Simulation summary

S5Sn2Te3Ti2 [Pm, No. 6], (001)-plane biaxial strain: -2.4% / PBE+D3(BJ) / lattice constant a: 6.334 Å / length of lattice vector b: 3.535 Å / c: 12.35 Å / density: 5.263 g/cc / mean nearest-neighbour (NN) spacing: 2.538 Å / shortest Ti–neighbor distance in the first coordination shell: 2.356 Å